DFT results

1. monolayer H-WTe2 on a polar monolayer of α-In2Se3-type Ga2S3, 1×1 on 1×1 cells, the polar layer strained to fit, as the polar layer's dipole switches from away from H-WTe2 to toward it: rev-vdW-DF2 (remark: not checked against measurements; rough, as the gap is nearly or fully closed; sensitive to the choice of valence shells) change in energy 1.97 meV/Å²
2. 1L-PtS2 on polar 1L-Al2Te3 (α-In2Se3 type), (toward PtS2) minus (away from PtS2) polarization, 2×2 on √3×√3 rotated by 30°, polar layer strained to fit: optB86b-vdW (remark: not checked against measurements; rough, as the gap is nearly or fully closed; sensitive to the choice of valence shells) change in energy 0.34 meV/Å²
3. vertical stack of monolayer ZrS2 (top) and polar monolayer CuBiP2S6 (bottom), √3×√3 on 1×1 cells, relative rotation 30°, lattice mismatch taken up by the polar layer, on switching its dipole from away from ZrS2 to toward it: r²SCAN+rVV10 (remark: not checked against measurements) change in energy -1.63 meV/Å², change in the electrostatic potential step (vacuum above minus below) 0.641 V, change in the valence band offset (ZrS2's edge minus the polar layer's) -0.325 eV, change in the conduction band offset (ZrS2's edge minus the polar layer's) -0.384 eV, change in the mean electrostatic potential at ZrS2's atoms relative to the polar layer's 0.367 V